cubic cesium perchlorate [F-43m] was studied in r2SCAN meta-GGA, where its calculated minimum direct energy gap equals 6.31 eV. hexagonal zinc telluride [P6_422] was studied in r2SCAN+rVV10, where its DOS effective mass m_d* of the conduction band equals 0.26 m₀, its effective DOS N_c (T = 300 K) equals 3.3e+18 per cm³, its energy difference between the first and second conduction bands equals 1.53 eV, its hole eff. mass equals 0.32 m₀, its valence-band density-of-states effective mass equals 1.4 m₀ and its N_v at 300 K equals 4.1e+19 per cm³. Experiment gives ZnTe (F-43m) a hole mass of 0.6 m_e (300 K). Within r2SCAN meta-GGA, cubic CaYB12 [Fm-3m] is found to have a volume of 9.9 Å³/atom. Within r2SCAN meta-GGA, rhombohedral SrPtZnAl [R3m] is found to have a ρλ figure of merit along the worst transport axis of 44.1 ×10⁻¹⁶ Ω m². orthorhombic Pb3ZrTi2O9 [Pmm2] was studied in HSE06 hybrid DFT, where its calculated minimum direct energy gap equals 3.62 eV, its calculated E_g (with SOC) equals 3.24 eV and its calculated min. direct gap (incl. SOC) equals 3.59 eV. Within r2SCAN meta-GGA, orthorhombic MgScAlS4 [Imma] is found to have a splitting of the top two valence bands of 0.00 eV. ScPt6Cu [P4/mmm] was studied in r2SCAN meta-GGA, where its total DOS at the Fermi energy calculated with SOC equals 0.96 per eV per atom and its cohesive energy per atom with spin-orbit coupling (SOC) equals 5.44 eV/atom. VFePt2 [Pmmn] was studied in r2SCAN meta-GGA, where its calculated E_g (with SOC) equals 0.00 eV.